amorphous InGaZnO4 of low density (5.53 g/cm³), In atom (bonded to 4 O; 3.29 Å from the defect) at an O vacancy (charge +2; the missing O was bonded to 3 In and 1 Zn; nearest metals In at 2.2 Å, In at 2.4 Å, In at 2.8 Å, In at 3.3 Å and Zn at 3.5 Å)
functional: r2SCAN
remark: such values missed their lab check, which had only other elements; a learned potential made the glass; includes a lasting rearrangement of the glass
quadrupole coupling C_Q of ¹¹⁵In: 288 MHz
field-gradient asymmetry η: 0.85

amorphous In-Ga-Zn oxide (In:Ga:Zn = 2:1:1), In atom (bonded to 6 O; 3.95 Å from the defect) at an O vacancy holding one H (charge +1; as H on metal; the missing O was bonded to 2 Ga and 1 Zn; nearest metals Ga at 1.8 Å, Zn at 1.9 Å, Ga at 2.6 Å, Ga at 2.7 Å and Ga at 3.7 Å)
functional: LAK on r2SCAN geometries
remark: such values missed their lab check, which had only other elements; a learned potential made the glass
quadrupole coupling C_Q of ¹¹⁵In: -133 MHz

amorphous ternary oxide containing indium and gallium in a mole ratio of 1 to 5, In atom (bonded to 6 O; to 5 O without the defect; 3.92 Å from the defect) at interstitial H (charge -1; as H on metal; nearest metals Ga at 1.7 Å, Ga at 1.8 Å, Ga at 2.3 Å, Ga at 2.8 Å and In at 3.3 Å)
functional: HSE06 on r2SCAN geometries
remark: such values missed their lab check, which had only other elements; a learned potential made the glass; usually not the lowest form at this charge
quadrupole coupling C_Q of ¹¹⁵In: 322 MHz

amorphous ternary oxide containing indium and gallium in a mole ratio of 2 to 1, In atom (bonded to 6 O at 2.10 to 2.39 Å), defect-free, quenched sample 1
functional: LAK on r2SCAN geometries
remark: such values missed their lab check, which had only other elements; a learned potential made the glass
quadrupole coupling C_Q of ¹¹⁵In: -141 MHz

amorphous ternary oxide containing indium and zinc in a mole ratio of 5 to 1, In atom (bonded to 6 O; 2.55 Å from the defect) at interstitial H (charge -1; as a hydroxyl; nearest metals Zn at 2.1 Å, In at 2.5 Å, In at 2.5 Å, In at 2.6 Å and In at 3.2 Å)
functional: r2SCAN
remark: such values missed their lab check, which had only other elements; a learned potential made the glass; it may ionize in a larger cell; metals trap two of the electrons, and in HSE06 such forms are almost never as stable as charge +1
quadrupole coupling C_Q of ¹¹⁵In: 317 MHz
field-gradient asymmetry η: 0.34

amorphous In-Ga-Zn-O (In:Ga:Zn = 10:1:1), In atom (bonded to 6 O at 2.15 to 2.32 Å), defect-free, quenched sample 1
functional: LAK on r2SCAN geometries
remark: such values missed their lab check, which had only other elements; a learned potential made the glass; the sign means little, as η is near 1
quadrupole coupling C_Q of ¹¹⁵In: 137 MHz

amorphous In-Ga-Zn oxide (In:Ga:Zn = 4:2:3), In atom (bonded to 6 O; 2.83 Å from the defect) at interstitial H (charge +1; as a hydroxyl; nearest metals Ga at 2.4 Å, In at 2.7 Å, Ga at 2.8 Å, In at 2.8 Å and In at 2.8 Å)
functional: LAK on r2SCAN geometries
remark: such values missed their lab check, which had only other elements; a learned potential made the glass
quadrupole coupling C_Q of ¹¹⁵In: -145 MHz

amorphous In2O3, In atom (bonded to 5 O; 2.48 Å from the defect) at interstitial H (charge -1; as a hydroxyl; nearest metals In at 2.5 Å, In at 2.5 Å, In at 2.6 Å, In at 2.8 Å and In at 2.8 Å)
functional: LAK on r2SCAN geometries
remark: such values missed their lab check, which had only other elements; a learned potential made the glass; it may ionize in a larger cell; metals trap two of the electrons, and in HSE06 such forms are almost never as stable as charge +1; includes a lasting rearrangement of the glass
quadrupole coupling C_Q of ¹¹⁵In: 264 MHz

amorphous In-Ga-Zn-O (In:Ga:Zn = 1:2:1), In atom (bonded to 5 O; 3.21 Å from the defect) at interstitial H (charge +1; as a hydroxyl; nearest metals Zn at 2.3 Å, Ga at 2.5 Å, In at 2.7 Å, Zn at 2.8 Å and Ga at 3.0 Å)
functional: HSE06 on r2SCAN geometries
remark: such values missed their lab check, which had only other elements; a learned potential made the glass; includes a lasting rearrangement of the glass; the sign means little, as η is near 1
quadrupole coupling C_Q of ¹¹⁵In: -185 MHz

amorphous In-Ga-Zn-O (In:Ga:Zn = 5:1:3), In atom (bonded to 5 O; 3.28 Å from the defect) at interstitial H (charge -1; as H on metal; nearest metals Zn at 1.7 Å, Zn at 1.8 Å, Zn at 1.9 Å, In at 3.3 Å and In at 3.3 Å)
functional: HSE06 on r2SCAN geometries
remark: such values missed their lab check, which had only other elements; a learned potential made the glass; usually not the lowest form at this charge
quadrupole coupling C_Q of ¹¹⁵In: -288 MHz

amorphous In-Ga-Zn-O (In:Ga:Zn = 1:1:2), In atom (bonded to 5 O at 2.05 to 2.26 Å), defect-free, quenched sample 2
functional: LAK on r2SCAN geometries
remark: such values missed their lab check, which had only other elements; a learned potential made the glass
quadrupole coupling C_Q of ¹¹⁵In: 120 MHz

amorphous ternary oxide containing indium and gallium in a mole ratio of 3 to 1, In atom (bonded to 6 O; to 5 O without the defect; 3.68 Å from the defect) at interstitial H (charge -1; as H on metal; nearest metals In at 1.8 Å, In at 1.9 Å, Ga at 2.8 Å, Ga at 3.2 Å and In at 3.5 Å)
functional: LAK on r2SCAN geometries
remark: such values missed their lab check, which had only other elements; a learned potential made the glass; usually not the lowest form at this charge
quadrupole coupling C_Q of ¹¹⁵In: 246 MHz

amorphous ternary oxide containing indium and zinc in a mole ratio of 1 to 2, In atom (with a share of the trapped electrons; neighbours O at 2.13, 2.25, 2.28 and 2.32 Å; nearest metal Zn at 2.62 Å; 4.24 Å from the defect) at interstitial H (charge -1; as a hydroxyl; nearest metals Zn at 2.5 Å, Zn at 2.5 Å, Zn at 2.6 Å, Zn at 2.6 Å and In at 2.7 Å)
functional: HSE06 on r2SCAN geometries
remark: such values missed their lab check, which had only other elements; a learned potential made the glass; it may ionize in a larger cell; metals trap two of the electrons, and in HSE06 such forms are almost never as stable as charge +1
quadrupole coupling C_Q of ¹¹⁵In: -375 MHz
field-gradient asymmetry η: 0.21

amorphous In-Ga-Zn-O (In:Ga:Zn = 3:1:2), In atom (bonded to 5 O; 3.94 Å from the defect) at interstitial H (charge -1; as H on metal; nearest metals In at 1.8 Å, In at 2.1 Å, Zn at 2.6 Å, Ga at 3.1 Å and In at 3.2 Å)
functional: r2SCAN
remark: such values missed their lab check, which had only other elements; a learned potential made the glass; usually not the lowest form at this charge
quadrupole coupling C_Q of ¹¹⁵In: -208 MHz
field-gradient asymmetry η: 0.59

amorphous In-Ga-Zn oxide (In:Ga:Zn = 5:1:6), In atom (bonded to 6 O; 3.15 Å from the defect) at interstitial H (charge +1; as a hydroxyl; nearest metals Zn at 2.3 Å, In at 2.4 Å, In at 2.5 Å, Zn at 2.6 Å and In at 3.0 Å)
functional: r2SCAN
remark: such values missed their lab check, which had only other elements; a learned potential made the glass
quadrupole coupling C_Q of ¹¹⁵In: -150 MHz
field-gradient asymmetry η: 0.62

amorphous In-Ga-Zn-O (In:Ga:Zn = 4:1:1), In atom (bonded to 6 O; 3.47 Å from the defect) at interstitial H (charge -1; as a hydroxyl; nearest metals Ga at 2.4 Å, In at 2.6 Å, In at 2.7 Å, In at 2.8 Å and In at 3.2 Å)
functional: HSE06 on r2SCAN geometries
remark: such values missed their lab check, which had only other elements; a learned potential made the glass; metals trap two of the electrons, and in HSE06 such forms are almost never as stable as charge +1; includes a lasting rearrangement of the glass
quadrupole coupling C_Q of ¹¹⁵In: 211 MHz

amorphous ternary oxide containing indium and gallium in a mole ratio of 1 to 2, In atom (bonded to 5 O; 3.35 Å from the defect) at an O vacancy holding one H (charge +1; as H on metal; the missing O was bonded to 4 In; nearest metals In at 2.1 Å, In at 2.2 Å, In at 2.3 Å, Ga at 3.3 Å and In at 3.6 Å)
functional: HSE06 on r2SCAN geometries
remark: such values missed their lab check, which had only other elements; a learned potential made the glass
quadrupole coupling C_Q of ¹¹⁵In: -188 MHz

amorphous In-Ga-Zn-O (In:Ga:Zn = 2:1:3), In atom (bonded to 5 O; 2.84 Å from the defect) at interstitial H (charge -1; as a hydroxyl; nearest metals In at 2.5 Å, Zn at 2.7 Å, In at 2.8 Å, In at 2.8 Å and In at 3.1 Å)
functional: r2SCAN
remark: such values missed their lab check, which had only other elements; a learned potential made the glass; it may ionize in a larger cell; metals trap two of the electrons, and in HSE06 such forms are almost never as stable as charge +1; includes a lasting rearrangement of the glass
quadrupole coupling C_Q of ¹¹⁵In: 136 MHz
field-gradient asymmetry η: 0.48

amorphous In-Ga-Zn oxide (In:Ga:Zn = 3:2:1), In atom (neighbours O at 2.12, 2.15, 2.21 and 2.28 Å; H at 1.73 Å; nearest metal In at 3.28 Å; 1.73 Å from the defect) at interstitial H (charge -1; as H on metal; nearest metals In at 1.7 Å, Zn at 2.8 Å, In at 3.1 Å, Ga at 3.2 Å and Ga at 3.2 Å)
functional: r2SCAN
remark: such values missed their lab check, which had only other elements; a learned potential made the glass; usually not the lowest form at this charge; the sign means little, as η is near 1
quadrupole coupling C_Q of ¹¹⁵In: 476 MHz
field-gradient asymmetry η: 0.93